Simulation summary

## a vacancy of O at the 180° domain wall on (010) in polar orthorhombic (Pca21) Hf0.5Zr0.5O2, with the tetragonal pattern reversed and the polar layers in register, which is locally Pbca, cations ordered in planes that alternate along c, charge +2, defect at (0.25, 0.75, 0.25) of the non-polar parent's cell, 3-fold O site, one defect per 53 Å² of wall, wall moving with oxygen crossing the cation plane
r²SCAN+rVV10 results
remark: not checked against measurements; uncorrected for its images' field, which can attract the wall
barrier for the wall to step through the defect (easier direction): 0.943 eV
barrier for the wall to step through the defect (harder direction): 1.066 eV
highest overall climb for the wall to pass the defect (easier direction): 1.116 eV
highest overall climb for the wall to pass the defect (harder direction): 1.117 eV

## the gas-phase ion-pair formation e⁻ + Pt(C2H4)(CO)3 → Pt(C2H4)(CO)2⁻ + CO⁺ + e⁻
r²SCAN-D4//ωB97X-D3(BJ) results
remark: not checked against measurements
thermochemical threshold energy at 0 K: 13.60 eV